* monoclinic InSe (C2/m), interstitial H atom (H_i): r2SCAN+rVV10 with HSE06 band edges transition level above valence band (+1/-1) 0.95 eV, transition level below conduction band (+1/-1) 0.62 eV
* Zn4TeSe3 (P-43m), Al on the Zn site (AlZn): r2SCAN+rVV10 with HSE06 band edges transition level above valence band (+1/0) 2.11 eV, transition level below conduction band (+1/0) 0.02 eV
* MgAl2SiN4 (I-42m), Li on the Mg site (LiMg): DD-RSH-CAM (remark: further charges may be stable) transition level above valence band (0/-1) 1.80 eV, transition level below conduction band (0/-1) 3.70 eV
* cassiterite (SnO2), pair made of Zn on the Sn site and N on the O site (ZnSn–NO): PBE0 (remark: N_O–Zn_Sn(+5) may not be converged) transition level above valence band (+5/+3) 0.48 eV
* Zr2Pt2GaBi (I-42d), C on the Bi site (CBi): r2SCAN with HSE06 band edges transition level above valence band (0/-1) 0.04 eV, transition level below conduction band (0/-1) 1.21 eV
* Mg2InPN4 (Pmn2_1), interstitial H atom (H_i): hybrid DFT (HSE06) transition level above valence band (+1/-1) 2.75 eV, transition level below conduction band (+1/-1) 0.46 eV
* Li2O2 (C2/m), vacant Li site (VLi): r2SCAN with HSE06 band edges (remark: further charges may be stable) transition level above valence band (0/-1) 2.06 eV, transition level below conduction band (0/-1) 2.85 eV
* β-Ga2O3 (C2/m), Ce on Ga's site, site 4i at 0.34 0 0.19: DD-RSH-CAM (remark: further charges may be stable) transition level above valence band (+1/0) 4.25 eV, transition level below conduction band (+1/0) 1.48 eV